DFT results

When Al(CH3)2Cl* dissociating to Al(CH3)Cl* + CH3* on Al/Cu-terminated η2 CuAl(001) in the b < c < a axis convention is calculated with optB88-vdW//rev-vdW-DF2 (remark: the same calculation in rev-vdW-DF2 missed its lab check), the activation barrier from the adsorbed reactant is 0.54 eV and the energy of the transition state relative to the gas-phase reactant is -1.11 eV. When the silicon-vacancy pair (Si_In–V_P) in InP (charge +1, spin 1/2, about Cs symmetry, nucleus: P with 4 In at 2.55 to 2.57 Å, 6.27 Å from the atom with the most spin) is calculated with r2SCAN on HSE06 geometries (remark: the isotropic part lacks core polarization), the isotropic ³¹P hyperfine coupling a is 34.0 MHz and the axial ³¹P hyperfine coupling b (A∥ = a + 2b) is 6.52 MHz.